Simulation summary

- hexagonal Zr₅Al₃C(0001)/orthorhombic V₂MoO₈(010) stack: r2SCAN+rVV10 (remark: this method failed a lab check: work of separation) W_sep 3.45 J/m2
- rhombohedral CuAlO₂(112̄0)/SiO₂(101) (P4₁2₁2) stack: r2SCAN+rVV10 W_sep 1.83 J/m2, interface dipole -0.59 eV
- orthorhombic BaAu₂P₄(011)/cubic Si(111) stack: r2SCAN+rVV10 W_sep 1.76 J/m2, interface dipole -0.31 eV
- cubic CdF₂(110)/orthorhombic SrBi₂Ta₂O₉(100) stack: r2SCAN+rVV10 W_sep 0.83 J/m2, interface dipole 0.94 eV
- R-3m As(0001) on I-42d SiO2(101): r2SCAN+rVV10 (remark: this method failed a lab check: work of separation) W_sep 0.17 J/m2
- tetragonal TaP(001)/cubic SrO(100) stack: r2SCAN+rVV10 (remark: this method failed a lab check: work of separation) W_sep 0.54 J/m2
- SiO₂(101) (I4̄2d)/tetragonal YPO₄(110) stack: r2SCAN+rVV10 W_sep 0.81 J/m2, interface dipole 0.56 eV
- cubic Si(111)/orthorhombic ScAlN₂(010) [wurtzite (10-10)] stack: r2SCAN+rVV10 W_sep 2.12 J/m2, interface dipole 2.85 eV
- B1 TbTe(100)/SiO₂(001) (P4₁2₁2) stack: r2SCAN+rVV10 (remark: this method failed a lab check: work of separation) W_sep 0.82 J/m2
- F-43m GaP(100) on F-43m AlP(100), fit 2: r2SCAN+rVV10 W_sep 3.07 J/m2
- P-62m Pd2Si(10-10) on Fm-3m TaC(100): r2SCAN+rVV10 W_sep 2.14 J/m2, shortest nearest-neighbor distance across the interface 2.00 Å, contact potential difference V_CPD 1.07 eV
- hexagonal BN(0001)/tetragonal AgLaOS(001) stack: r2SCAN+rVV10 W_sep 0.23 J/m2, interface dipole -1.90 eV
- I41/amd TaBO4(110) on C2/c ZnSiO3(100): r2SCAN+rVV10 W_sep 0.56 J/m2, interface dipole 1.06 eV
- orthorhombic Pd₃S(001)/monoclinic XeF₃(010) stack: r2SCAN+rVV10 (remark: this method failed a lab check: work of separation) W_sep 1.43 J/m2
- trigonal BiPO₄(101̄0)/cubic SrTe(100) stack: r2SCAN+rVV10 W_sep 0.94 J/m2, interface dipole 1.38 eV
- tetragonal NbAs(001)/hexagonal SrIn₂P₂(0001) stack: r2SCAN+rVV10 (remark: this method failed a lab check: work of separation) W_sep 1.48 J/m2
- cubic Cu₃TaS₄(100)/kesterite-type Cu₂ZnSnS₄(001) stack: r2SCAN+rVV10 W_sep 0.84 J/m2, interface dipole -0.10 eV
- cubic SiC₂N₄(111)/trigonal GaPO₄(0001) stack: r2SCAN+rVV10 W_sep 1.13 J/m2
- inverse perovskite K₃AuO(100)/tetragonal Cu₂ZnGeS₄(001) stack: r2SCAN+rVV10 W_sep 1.30 J/m2, shortest nearest-neighbor distance across the interface 1.89 Å, interface dipole -2.47 eV
- P21/c Ag2SiS3(10-1) on Fd-3m Si(111): r2SCAN+rVV10 W_sep 1.55 J/m2, interface dipole -0.03 eV
- rutile-type IrO₂(110)/SiO₂(001) (P4₁2₁2) stack: r2SCAN+rVV10 (remark: this method failed a lab check: work of separation) W_sep 1.31 J/m2
- tetragonal InGaP₂(100) [zincblende (110)]/orthorhombic Sr₂In₂O₅(100) stack: r2SCAN+rVV10 W_sep 1.47 J/m2, interface dipole 2.07 eV
- trigonal SiO₂(101̄0)/orthorhombic Bi₂MoO₆(120) stack: r2SCAN+rVV10 W_sep 1.66 J/m2, interface dipole 0.15 eV
- R-3 Ba2BiSbO6(01-12) on Fm-3m PbS(100): r2SCAN+rVV10 W_sep 1.01 J/m2, interface dipole -0.39 eV
- Fd-3m Si(111) on Cm ScAl3N4(010) [wurtzite (11-20)]: r2SCAN+rVV10 W_sep 1.95 J/m2, interface dipole 1.81 eV
- tetragonal NbP(001)/tetragonal Cu₂WS₄(001) stack: r2SCAN+rVV10 (remark: this method failed a lab check: work of separation) W_sep 0.41 J/m2
- I41md NbAs(001) on F-43m ZnSe(100): r2SCAN+rVV10 (remark: this method failed a lab check: work of separation) W_sep 0.40 J/m2
- orthorhombic YBO₃(100)/orthorhombic BaPdS₂(110) stack: r2SCAN+rVV10 W_sep 1.21 J/m2, interface dipole 0.93 eV
- tetragonal PbTiO₃(100)/cuprite Cu₂O(110) stack: r2SCAN+rVV10 W_sep 1.46 J/m2
- tetragonal Sr₂Nb₅O₉(001)/cubic SiC₂N₄(100) stack: r2SCAN+rVV10 (remark: this method failed a lab check: work of separation) W_sep 0.54 J/m2
- tetragonal LaCuOS(001)/rhombohedral ZnPtF₆(112̄0) stack: r2SCAN+rVV10 W_sep 0.88 J/m2, interface dipole -1.86 eV
- P-43m Cu3VS4(110) on Cmc21 Si2N2O(110): r2SCAN+rVV10 W_sep 0.86 J/m2, interface dipole 0.56 eV